Calculated properties

crystal & case & method & remark & ΔE_onset (O K-edge XAS, relative to the same atom without the defect) [eV] & ΔE_centroid (O K-edge XAS, relative to the same atom without the defect) [eV] \\
\hline
amorphous In-Ga-Zn oxide (In:Ga:Zn = 3:2:1) & O atom (of a hydroxyl; neighbours Ga at 2.04 Å (which has 5 O), In at 2.22 Å (6 O), In at 2.41 Å (6 O); H at 0.972 Å; 0.97 Å from the defect) at interstitial H (charge +1; as a hydroxyl; nearest metals Ga at 2.5 Å, In at 2.6 Å, In at 2.8 Å, In at 3.1 Å and In at 3.3 Å) & r2SCAN with a full core hole & such values missed their lab check; a learned potential made the glass & 2.05 & 0.82 \\
amorphous In-Zn oxide (In:Zn = 1:2) & O atom (of a hydroxyl; neighbours Zn at 2.05 Å (which has 4 O), Zn at 2.10 Å (5 O), In at 2.30 Å (6 O); H at 0.969 Å; 0.97 Å from the defect) at interstitial H (charge +1; as a hydroxyl; nearest metals Zn at 2.4 Å, Zn at 2.5 Å, Zn at 2.6 Å, Zn at 2.7 Å and In at 2.7 Å) & LAK with a full core hole on r2SCAN geometries & such values missed their lab check; a learned potential made the glass & 1.84 & 0.92 \\